First-principles data

Formula  System  Functional  Remark  Result
conversion of HF and Si(NH$_2$)$_3$(NHSiH$_3$) to SiH$_3$(NH$_2$) and SiF(NH$_2$)$_3$ in an aqueous medium  undissociated solutes at 1 mol L⁻¹ in pure water, no explicit solvent molecules  ωB97M-V/SMD//B3LYP-D4  checked against only a few measurements; the continuum hydrates HF too weakly  reaction Gibbs energy Δ$_r$G at 25 °C -86.1 kJ mol⁻¹; electronic reaction energy -73.3 kJ mol⁻¹
gas-phase reaction Nb(O)H3 → Nb(O)H2 + H  -  a collision-limit estimate on ωB97M-V//PBE0-D3(BJ)  not checked against measurements  log10 of the upper-bound first-order rate constant (s⁻¹) in the high-pressure limit at 200 °C -14.4; log10 of the upper-bound first-order rate constant (s⁻¹) in the high-pressure limit at 300 °C -8.9; log10 of the upper-bound first-order rate constant (s⁻¹) in the high-pressure limit at 400 °C -5.0
amorphous In-Ga-Zn oxide (In:Ga:Zn = 2:1:2)  Zn atom (bonded to 4 O and 1 H; to 4 O without the defect; 1.75 Å from the defect) at interstitial H (charge -1; as H on metal; nearest metals Zn at 1.6 Å, Zn at 1.7 Å, Ga at 2.8 Å, Zn at 3.3 Å and Ga at 3.3 Å)  r²SCAN  not checked against measurements; a learned potential made the glass; usually not the lowest form at this charge; without the cell's charged background, about 0.2 eV higher per unit of positive charge; with the core hole its sign may differ  initial-state Zn 1s binding energy relative to the average for zinc in the defect-free film 0.15 eV; Zn 1s binding energy shift in the initial-state approximation, relative to the same atom without the defect 0.61 eV
wurtzite aluminium nitride  Zn interstitial, charge state +2  GGA-PBEsol  -  d(Zn–Al) to the closest Al atom 2.33 Å; bond-stretching force constant k between Zn and its nearest Al neighbor 8.4 eV/Å²; distance from Zn to each of its 2nd to 3rd closest Al neighbors 2.43 Å; bond-stretching force constant between zinc and each of its 2nd to 3rd closest aluminum atoms 6.4 eV/Å²; distance from Zn to each of its 4th through 5th closest Al neighbors 2.47 Å; Zn–Al stretching force constant for the 4th to 5th nearest Al atoms 5.9 eV/Å²